Computed values

rev-vdW-DF2 gives N(CH3)2 transfer from adsorbed Al(N(CH3)2)2F to the Al-terminated Al3Ta(110) surface to leave adsorbed Al(N(CH3)2)F (remark: this method missed its lab check) an E_TS − E_IS, with the adsorbed reactant as initial state of 0.99 eV and an apparent activation barrier, referenced to the gas-phase reactant of -2.11 eV.

RPBE//rev-vdW-DF2 gives the reaction Mo((CH3)3CN)2(N(CH3)2)2* → Mo(CH3C(CH2)(CH3)N)((CH3)3CN)(N(CH3)2)2* + H* on Mo(110) precovered with 2.3 (CH3)3CN per nm² (cell cross-section 1.75 nm^2) (remark: the reactant is unbound in this method, so this means little) an E_TS − E_IS, with the adsorbed reactant as initial state of 0.65 eV.

optB88-vdW//rev-vdW-DF2 predicts that the reaction N2* → 2 N* on Ru(10-15) (remark: the same calculation in rev-vdW-DF2 missed its lab check) has an E_TS − E_IS, with the adsorbed reactant as initial state of 0.56 eV and an apparent activation barrier, referenced to the gas-phase reactant of -0.34 eV.

r2SCAN+rVV10//rev-vdW-DF2 gives the reaction SiCl2* → SiCl* + Cl* on Si-terminated C54-TiSi2(111) precovered with 17.6 Si per nm² (1.36 nm² cell) (remark: the same calculation in rev-vdW-DF2 missed its lab check on clean surfaces' barriers; the surface itself rearranges; the layer rearranges into a lower form than its reference; the layer has a lower arrangement that the search missed; the search may have missed a lower arrangement of the layer) an E_TS − E_IS, with the adsorbed reactant as initial state of 0.88 eV.

optB88-vdW//rev-vdW-DF2 gives CH3CNH* → CH2CNH* + H* on Rh(111) (remark: the same calculation in rev-vdW-DF2 missed its lab check) an E_TS − E_IS, with the adsorbed reactant as initial state of 0.89 eV.

RPBE//rev-vdW-DF2 predicts that the reaction CH3CH(CH3)NCHCNC(CH2)CH3* → CH3CH(CH3)NCHC* + CH3C(CH2)N* on Si-terminated NiSi2(111) has an E_TS − E_IS, with the adsorbed reactant as initial state of 1.05 eV.

RPBE//rev-vdW-DF2 predicts that breakdown of AlH(CH3)Cl already adsorbed on Al/Rh-terminated RhAl(110) into AlHCl* and CH3* has an E_TS − E_IS, with the adsorbed reactant as initial state of 0.74 eV and an apparent activation barrier, referenced to the gas-phase reactant of -1.14 eV.

RPBE//rev-vdW-DF2 gives the reaction cyclo[CCHCHCHCHCH]* → cyclo[CCCHCHCHCH]* + H* on Si-terminated hexagonal MoSi2(10-11) an E_TS − E_IS, with the adsorbed reactant as initial state of 1.24 eV.

RPBE//rev-vdW-DF2 gives the reaction Ti(N(CH3)2)Cl2* → Ti(N(CH3)2)Cl* + Cl* on Al-terminated γ-TiAl(110) (remark: may include the slab's own magnetism) an E_TS − E_IS, with the adsorbed reactant as initial state of 0.41 eV.

rev-vdW-DF2 predicts that Me-amd ligand loss from AlH(Me-amd)* to give AlH* and Me-amd* on NiAl(110) with Al/Ni termination (Me-amd: N,N'-dimethylacetamidinate) (remark: this method missed its lab check; the saddle has no imaginary mode on a rigid slab) has an E_TS − E_IS, with the adsorbed reactant as initial state of 1.37 eV.

r2SCAN+rVV10//rev-vdW-DF2 predicts that the conversion of surface-bound NH3 to surface-bound NH2 and one H adatom on Ir(111) with acac preadsorbed at an areal density of 3.1 nm⁻² (1.61 nm² cell, acac: acetylacetonate) (remark: the same calculation in rev-vdW-DF2 missed its lab check on clean surfaces' barriers; the layer rearranges into a higher form than its reference, and a lower one may exist; the layer has a lower arrangement that the search missed; the layer rearranges into a lower form than its reference; the search may have missed a lower arrangement of the layer) has an E_TS − E_IS, with the adsorbed reactant as initial state of 1.36 eV.

RPBE//rev-vdW-DF2 predicts that breakdown of Ti(HCl)(NH2)Cl already adsorbed on N/Ti-terminated TiN(100) into Ti(NH2)Cl* and HCl* (remark: freeing the products takes more than this barrier; a reactant or product has no intact minimum; further bonds break past the saddle; the top lies below the separated reactants or products) has an E_TS − E_IS, with the adsorbed reactant as initial state of -0.03 eV.

rev-vdW-DF2 predicts that the dissociation of adsorbed MoO(NH3)Cl3 into adsorbed MoO(NH2)Cl3 and H on Mo/N-terminated β-Mo2N(001) (remark: this method missed its lab check) has an E_TS − E_IS, with the adsorbed reactant as initial state of 1.37 eV.

optB88-vdW//rev-vdW-DF2 predicts that the reaction (CH3)2NNH2* → CH3N(CH2)NH2* + H* on Cu(111) (remark: the same calculation in rev-vdW-DF2 missed its lab check) has an E_TS − E_IS, with the adsorbed reactant as initial state of 1.23 eV and an apparent activation barrier, referenced to the gas-phase reactant of 0.27 eV.

rev-vdW-DF2 predicts that the reaction Cu(hfac)(vtms)* → Cu(vtms)* + hfac* on Al-terminated θ-CuAl2(001) precovered with 5.5 CH3 per nm² (1.83 nm² cell, hfac: hexafluoroacetylacetonate, vtms: vinyltrimethylsilane, SiC5H12) (remark: this method missed its lab check on clean surfaces' barriers; the surface itself rearranges; the layer rearranges into a higher form than its reference, and a lower one may exist; it may split as it lands) has an E_TS − E_IS, with the adsorbed reactant as initial state of 0.20 eV.

rev-vdW-DF2 predicts that breakdown of SiHOH already adsorbed on tungsten (110) into OH* and SiH* (remark: this method missed its lab check) has an E_TS − E_IS, with the adsorbed reactant as initial state of 0.70 eV.

rev-vdW-DF2 gives the reaction Sc(CH3CH(CH2)CH3)Cp2* → Sc(CH3C(CH2)CH3)Cp2* + H* on Al/Sc-terminated Al3Sc(111) (remark: this method missed its lab check; a pose with a barely broken bond is lower) an E_TS − E_IS, with the adsorbed reactant as initial state of 0.56 eV.

r2SCAN+rVV10//rev-vdW-DF2 predicts that N(CH3)2* → CH3NCH2* + H* on Co/Si-terminated CoSi(100) (remark: the same calculation in rev-vdW-DF2 missed its lab check; the slab's lower magnetic state isn't used) has an E_TS − E_IS, with the adsorbed reactant as initial state of 0.74 eV.

rev-vdW-DF2 predicts that RuSi(110) (CsCl type, Ru/Si-terminated): cyclo[CH(SiI)CHCHCHCH]* → cyclo[CH(Si)CHCHCHCH]* + I* (remark: this method missed its lab check; close to its periodic image, so may depend on the cell's size; the barrier may be far too high, as the path may not begin at the reactant's lowest pose; DFT didn't follow the whole path) has an E_TS − E_IS, with the adsorbed reactant as initial state of 0.37 eV.

rev-vdW-DF2 gives breakdown of SiCl3N(CH3)2 already adsorbed on Ni/Si-terminated NiSi(111) into N(CH3)2* and SiCl3* (remark: this method missed its lab check; only an estimate, as no saddle converged; further bonds break past the saddle) an E_TS − E_IS, with the adsorbed reactant as initial state of 0.90 eV and an apparent activation barrier, referenced to the gas-phase reactant of 0.18 eV.

rev-vdW-DF2 gives the dissociation of adsorbed Al(C2H5)2(acac) into adsorbed Al(C2H5)2 and adsorbed acac on Al/Co-terminated CoAl(110) (acac: acetylacetonate) (remark: this method missed its lab check; the program warned about an electronic state; DFT didn't follow the whole path) an E_TS − E_IS, with the adsorbed reactant as initial state of 0.92 eV and an apparent activation barrier, referenced to the gas-phase reactant of -0.99 eV.

RPBE//rev-vdW-DF2 gives the reaction Pt(CH2CHCH2)* → Pt* + CH2CHCH2* on Si-terminated PtSi(011) (axes b < a < c) an E_TS − E_IS, with the adsorbed reactant as initial state of 0.54 eV.

optB88-vdW//rev-vdW-DF2 predicts that the cyclo[C(CH2CH3)CH2CH2CH2CH](a) → cyclo[C(CH2CH3)CH2CH2CHCH](a) + H(a) step on a CoSi2(111) slab with Si termination (remark: the same calculation in rev-vdW-DF2 missed its lab check) has an E_TS − E_IS, with the adsorbed reactant as initial state of 0.95 eV and an apparent activation barrier, referenced to the gas-phase reactant of 0.12 eV.

RPBE//rev-vdW-DF2 predicts that SiCH3* → CH3* + Si* on the (110) face of Mo3Si terminated by Si has an E_TS − E_IS, with the adsorbed reactant as initial state of 1.19 eV.

RPBE//rev-vdW-DF2 predicts that the reaction SiCH3* → CH3* + Si* on Si-terminated TaSi2(10-12) has an E_TS − E_IS, with the adsorbed reactant as initial state of 1.63 eV.

r2SCAN+rVV10//rev-vdW-DF2 gives Ti(C2H5)Br3* → Ti(C2H4)Br3* + H* on the Al-terminated Al3Ti(110) surface (remark: the same calculation in rev-vdW-DF2 missed its lab check) an E_TS − E_IS, with the adsorbed reactant as initial state of 1.51 eV.

optB88-vdW//rev-vdW-DF2 predicts that the cleavage of adsorbed SiH3OCH(CH2N(CH3)2)(CH3) into surface-bound 1-dimethylamino-2-propoxide and SiH3 on the nickel-terminated (100) face of delta-Ni2Si (axes chosen so that b < a < c) (dmap: 1-dimethylamino-2-propoxide) (remark: the same calculation in rev-vdW-DF2 missed its lab check; it probably has a faster way to split) has an E_TS − E_IS, with the adsorbed reactant as initial state of 1.60 eV and an apparent activation barrier, referenced to the gas-phase reactant of -1.43 eV.

r2SCAN+rVV10//rev-vdW-DF2 predicts that the reaction cyclo[C(CH2CH3)CH2CH2CH2CH]* → cyclo[C(CH2CH3)CH2CH2CHCH]* + H* on Al/Ir-terminated IrAl(110) (remark: the same calculation in rev-vdW-DF2 missed its lab check) has an E_TS − E_IS, with the adsorbed reactant as initial state of 0.71 eV and an apparent activation barrier, referenced to the gas-phase reactant of -0.76 eV.